First-principles data

An O atom (bonded to 2 In and 1 Ga; 3.62 Å from the defect) at interstitial H (charge +1; as a hydroxyl; nearest metals Ga at 2.5 Å, In at 2.5 Å, Ga at 2.8 Å, Zn at 2.9 Å and In at 2.9 Å) in amorphous 2:1:3 indium-gallium-zinc oxide was studied in HSE06 on r2SCAN geometries (remark: such values missed their lab check; a learned potential made the glass), where its ¹⁷O NMR quadrupolar coupling parameter C_Q equals 5.82 MHz.

the reaction CHCHCHCHCH* → CHCHCH* + C2H2* on Al-terminated NiAl(100) was studied in harmonic transition-state theory on r2SCAN+rVV10//rev-vdW-DF2 (remark: the same calculation in rev-vdW-DF2 missed its lab check on barriers), where its log10 of the forward rate constant in s⁻¹ at 200 °C equals 5.8, its log10 of the forward rate constant in s⁻¹ at 300 °C equals 7.1, its log10 of the forward rate constant in s⁻¹ at 400 °C equals 8.1 and its log10 of the reverse rate coefficient in s⁻¹ per surface site at 300 °C, for unit coverages of the reacting species equals -0.7.

Within HSE06, an Al vacancy near the interface of a SiO2 layer on the polar faces of Al0.25Ga0.75N (interface 1 (SiO2 against metal-polar (0001) Al0.25Ga0.75N), 3.1 Å into Al0.25Ga0.75N, bonded to 4 N) (remark: one site in one model; a metastable level; the defect moves or rebonds away from this site; a broken-symmetry spin state; this method missed its lab check; includes rebonding) is found to have a vertical transition level relative to the valence band maximum of Al0.25Ga0.75N, q = +2 → +1 of 2.44 eV, a structural relaxation energy after vertical charging, q = +2 to q = +1 of 1.84 eV and a mass-weighted distortion ΔQ (+2/+1) of 10.8 amu^½ Å.

Within HSE06, H_i in the interfacial region of Si4O5N2 on Si(001) (depth 1.3 Å in Si (interface 1), bonded to 1 N in charge state +1 and to 1 Si in charge state -1) (remark: one site in one model; one charge is only metastable; its rebonding leaves an atom further out short of a bond; its depth differs with its charge; this method missed its lab check) is found to have an Et − Ev (+1/0), Si of 1.51 eV, a depth of the (+1/0) transition level below the Si conduction band edge of -0.39 eV, a defect level (+1/0) above EV of a-Si4O5N2 of 4.01 eV and a thermodynamic transition level (+1/0), energy below the conduction band minimum of amorphous Si4O5N2 of 1.99 eV.

an isolated W adatom on 2 ML of pseudomorphic Ag on Pt(111) was studied in PBEsol (remark: the added element's arrangement is assumed), where its d(ad–Ag), shortest, most stable site equals 2.68 Å, its vertical adatom height in the most favourable adsorption site, referenced to the clean surface's outermost atom equals 2.07 Å, its Bader charge at the most stable site equals 0.34 e and its abs(ms) of the adatom from Hirshfeld partitioning, lowest-energy adsorption site equals 3.89 Bohr magnetons.

the reaction Zr(CH3)2Cp2* → Zr(CH3)Cp2* + CH3* on Al-terminated D023-ZrAl3(110) was studied in r2SCAN+rVV10//rev-vdW-DF2 (remark: this method puts whole depositions too far uphill), where its ΔEr (each adsorbed species calculated separately) equals -0.68 eV.

a Pca2_1 Hf0.5Zr0.5O2(111) ferroelectric capacitor with Pt(111) electrodes under short-circuit boundary conditions (6 cation planes thick, ordered alloy, fcc Pt strained to fit the film, abrupt single-domain model, polarization counted from cubic fluorite, with Ta in place of all the outermost cations and 1/2 O added for each outermost cation at its top interface, polarized away from the top interface) was studied in PBEsol on r2SCAN+rVV10 geometries (remark: the same calculation in HSE06 missed its lab check; an electrode reconstructed), where its n-type SBH (polarization away from the interface) equals 1.58 eV, its EC − EF at the interface that the polarisation points towards equals 2.06 eV, its hole SBH at the interface on the tail side of the polarization vector equals 2.41 eV and its EF − EV at the interface that the polarisation points towards equals 1.93 eV.

e + WOCl4(pyridine) → WOCl3(pyridine) + Cl⁻ (dissociative attachment, gas phase) (py: pyridine) was studied in PBE0-D3(BJ)//ωB97X-D3(BJ) (remark: not checked against measurements), where its minimum energy thermochemically required for the reaction at 0 K equals -1.10 eV.